## 3C-carborundum, H in an interstitial position, charge +1, no free-carrier scattering, 1e20 defects/cm³
r2SCAN + T-matrix and Boltzmann transport results
remark: this method missed its lab check on dopants that give free carriers; the defect's scattering is probably a little low; rough, as an atom is too loosely held to be harmonic; its structure depends on the supercell's size
κ_ph at 300 K for a 20 nm phonon-boundary scattering length: 33.1 W m⁻¹ K⁻¹
κ_ph at 300 K for a 100 nm phonon-boundary scattering length: 82.2 W m⁻¹ K⁻¹
κ_ph at 300 K for a 1000 nm phonon-boundary scattering length: 147 W m⁻¹ K⁻¹